* Rh2AsBi (P21/c): r2SCAN+SOC density of states N(E) averaged over approximately EF ± 0.4 eV 0.529 states/eV per atom
* Ru3RhAl4 (P4/mmm), Zn substituting for Al (next to 4 Rh and 4 Ru), 1 in 16: HISS density of states N(E) averaged over approximately EF ± 0.4 eV 0.432 states/eV per atom
* In2TeS, neutral Vac_In (next to 1 In and 3 Te) in a sheet, simulation box of 36 atoms: DFT-r2SCAN (remark: doubtful) WF 5.90 eV
* SrHOI (C2/m, no. 12), neutral Vac_Sr, 32-atom cell, chemical potentials of the pure elements: DFT-r2SCAN (remark: doubtful: it includes the strain energy of another functional's geometry) ΔEf 9.38 eV
* MnPd2O6 (P-31m, no. 162): r2SCAN+rVV10 a-axis lattice constant 5.163 angstrom, c lattice constant 4.269 angstrom, density 6.129 g/cm³, mean distance to the closest neighbouring atom 1.935 angstrom, mean interlayer distance 4.269 angstrom
* MgIn2Se4 (magnesium indium selenide) (P-42m, no. 111), neutral In_Mg, 28-atom cell, chemical potentials of the pure elements: DFT-HSE06 (remark: doubtful: it includes the strain energy of another functional's geometry) ΔEf 2.47 eV
* Mg4Cu5Zn (P4/mmm, no. 123), (110) surface, 4.4 Å thick: DFT-r2SCAN specific surface energy 1.01 J m⁻²
* Cs3MnI5 (I4/mcm, no. 140), neutral I_i, simulation box of 36 atoms: HISS calculated largest gap near EF 3.346 eV, calculated ε(lowest unoccupied) − ε(highest occupied) 1.168 eV, total spin magnetic moment of the cell 19 μB, largest local magnetic moment (spin contribution) 4.640 μB